Simulation summary

Crystal & Symmetry & Case & Method & Remark & Result \\
\hline
GaSc$_{3}$N$_{4}$ & Cmmm & -0.5% isotropic strain within the (010) plane & r2SCAN meta-GGA & - & longest Ga–neighbour distance in the first coordination sphere 2.298 Å; strain perpendicular to the (010) plane 0.473 % \\
GaInAuCa & C2/m & at 3 GPa & r2SCAN meta-GGA & - & longest Ga–neighbour distance in the first coordination sphere 3.027 Å; volume strain ε$_{V}$ -3.885 % \\
GaMg$_{2}$Si & Amm2 & uniaxial strain ∥ [100]: -1.5% & r2SCAN meta-GGA & - & longest Ga–neighbour distance in the first coordination sphere 2.927 Å; avg. transverse strain ε$_{T}$ 0.279 % \\
Al$_{4}$GaN$_{5}$ & Imm2 & uniaxial strain ∥ [100]: +1% & r2SCAN meta-GGA & - & longest Ga–neighbour distance in the first coordination sphere 1.957 Å; avg. transverse strain ε$_{T}$ -0.239 % \\
Al$_{3}$GaP$_{2}$As$_{2}$ & Amm2 & at 2 GPa & r2SCAN meta-GGA & - & longest Ga–neighbour distance in the first coordination sphere 2.424 Å; volume strain ε$_{V}$ -2.273 % \\
Al$_{3}$GaN$_{4}$ & C2/m & at 8 GPa & r2SCAN meta-GGA & - & longest Ga–neighbour distance in the first coordination sphere 2.059 Å; volume strain ε$_{V}$ -2.764 % \\
Ga$_{2}$InZn$_{3}$Pd$_{3}$Rh$_{3}$ & Cmm2 & - & r2SCAN meta-GGA & - & longest Ga–neighbour distance in the first coordination sphere 3.111 Å \\
GaInPSb & Pmm2 & - & r2SCAN meta-GGA & - & longest Ga–neighbour distance in the first coordination sphere 2.626 Å \\
Al$_{2}$GaScN$_{4}$ & Cmmm & uniaxial strain ∥ [100]: -1.2% & r2SCAN meta-GGA & - & longest Ga–neighbour distance in the first coordination sphere 2.079 Å; avg. transverse strain ε$_{T}$ 0.266 % \\
GaIrMg & I4mm & - & r2SCAN meta-GGA & doubtful & longest Ga–neighbour distance in the first coordination sphere 3.248 Å \\
Ga2O3 & Pbcn & - & HSE06 hybrid DFT & - & longest Ga–neighbour distance in the first coordination sphere 2.131 Å \\
Ga$_{3}$InAs$_{2}$Sb$_{2}$ & Amm2 & at 4 GPa & r2SCAN meta-GGA & - & longest Ga–neighbour distance in the first coordination sphere 2.591 Å; volume strain ε$_{V}$ -5.975 % \\